When Ga substituting for Cd (site 6 of 6) in Cd3SSeTe (P3m1) (1 in 18) is calculated with DFT-LDA (remark: doubtful: the moment doesn't fit the electron count, so bands are partly filled on this k-mesh), the net spin moment of the cell is 0.543 μB and the largest spin moment on one atom is 0.100 μB.
When P substituting for Se in Cd3S2Se (I-4m2) (1 in 5) is calculated with DFT (PBE) (remark: doubtful: the moment doesn't fit the electron count, so bands are partly filled on this k-mesh), the net spin moment of the cell is 0.852 μB and the largest spin moment on one atom is 0.191 μB.
When a neutral missing Ge atom (site 1 of 2) in Ge5SiN8 (No. 82) (28-atom host supercell) is calculated with DFT (PBEsol), the net spin moment of the cell is 4 μB and the largest spin moment on one atom is 0.258 μB.
When a neutral P interstitial in Al4PAs3 (Amm2) (64-atom cell) is calculated with DFT (PBEsol), the net spin moment of the cell is 1 μB and the largest spin moment on one atom is 0.112 μB.